Computed values

Mn2FeSn in F-43m was studied in DFT-PBEsol (remark: doubtful), where its K0 equals 155 GPa.
Within DFT-r2SCAN, the (100) surface of SrSiAs2O8 in C2/m (3.9 Å film) is found to have a surface energy σ of 1.9 J/m².
Within HSE06+D3(BJ), a two-dimensional structure of VPdTe4 in Cm (1L nanosheet) is found to have a mean density of states in a window of roughly ±0.2 eV centred on EF of 0.219 states/eV per atom, a spin polarization near the Fermi level of -28.10 % and a largest atomic spin magnetic moment of 1.627 Bohr magnetons.
Within DFT-r2SCAN, V4C2Si in Cmcm is found to have a mean density of states in a window of roughly ±0.4 eV centred on EF of 0.561 states/eV per atom.
Within DFT-r2SCAN, TaCo3 in P6_3/mmc is found to have a mean density of states in a window of roughly ±0.4 eV centred on EF of 0.863 states/eV per atom.
The (100) facet of Ta2Ni3 in P4/nmm (4.7 Å thick) was studied in DFT-HSE06, where its electron work function equals 4.2 eV.
Mo at the Au position in B11 TiAu (sublattice concentration 1/16) was studied in rev-vdW-DF2 (remark: doubtful: it includes the strain energy of another functional's geometry), where its substitution energy equals 1.9 eV.
The (100) facet of WTi3Mo2C6 in C2/m (4.6 Å thick) was studied in DFT-HSE06 (remark: doubtful: it includes the strain energy of another functional's geometry), where its surface energy σ equals 3.4 J/m².
Zn at the Ni position (site 2 of 3) in Fe2Pd3Ni3 in Pmmm (sublattice concentration 1/12) was studied in DFT-r2SCAN, where its unit-cell parameter a equals 3.638 Å, its b-axis length equals 3.773 Å, its cell parameter along the c axis equals 7.446 Å, its ⟨d⟩ from the doped site to its 12 NNs equals 2.621 Å and its ΔV/V (per-atom volumes) equals 0.666 %.
Within DFT-HSE06, the (100) facet of Fe5Rh in C2/m (4.3 Å thick) (remark: doubtful: it includes the strain energy of another functional's geometry) is found to have a surface energy σ of 2.1 J/m².
The (110) surface of MgV2Rh3 in P4/mmm (8.0 Å film) was studied in DFT-PBEsol (remark: doubtful), where its mean density of states in a window of roughly ±0.2 eV centred on EF equals 0.942 states/eV per atom.
Within optB88-vdW, the (11-20) facet of Co3AgCu2 in P3m1 (5.1 Å thick) is found to have an electron work function of 4.2 eV.
Within GAM, the (010) facet of Ca3PdCu in P2_1/m (8.3 Å thick) (remark: doubtful: it includes the strain energy of another functional's geometry) is found to have a surface energy σ of 0.7 J/m².
Within MACE-MPA-0 (machine-learned potential), a neutral interstitial H atom in TiSi2C3 in P3m1 (54-atom simulation cell, with respect to the elemental phases) is found to have a formation energy E_f of -0.1 eV.
Within DFT-r2SCAN, a two-dimensional structure of HfZrS2Te2 is found to have an electron work function of 5.0 eV.
The (101) facet of α-iron disilicide (7.1 Å thick) was studied in DFT-PBEsol, where its surface energy σ equals 1.9 J/m².
HfNb2Sb in Cmcm was studied in AM05, where its calculated energy gap equals 0.0 eV.
Within vdW-DF3-opt1, the (110) facet of strontium pyrotantalate in C2/m (5.6 Å thick) is found to have an ionization potential of 6.5 eV.
Within MACE-MPA-0 (machine-learned potential), a neutral La-on-Pd antisite in LaScPd2 in P4/mmm (32-atom simulation cell, with respect to the elemental phases) is found to have a formation energy E_f of 2.5 eV.
A neutral interstitial C atom in MgZr3Pd12 in P4/mmm (32-atom simulation cell, with respect to the elemental phases) was studied in MS1 (remark: doubtful: it includes the strain energy of another functional's geometry), where its formation energy E_f equals 2.6 eV.
Within DFT-r2SCAN, the (010) facet of Ag3AuS2 in Ibam (12.7 Å thick) is found to have an E_vac − E_CBM of 3.5 eV.
Within HSE03, a two-dimensional structure of Zr2NbSe6 in C2/m (1L nanosheet) is found to have a mean density of states in a window of roughly ±0.2 eV centred on EF of 0.310 states/eV per atom.
The (110) facet of CaNbO4 in P-1 (7.5 Å thick) was studied in TASK, where its E_vac − E_CBM equals 2.1 eV.
A neutral missing Co atom (site 1 of 4) in Mg3HfCo8 in P3m1 (36-atom supercell) was studied in DFT-PBEsol, where its mean outward displacement of first-shell atoms from the defect site equals -0.007 Å and its maximum host-atom displacement equals 0.032 Å.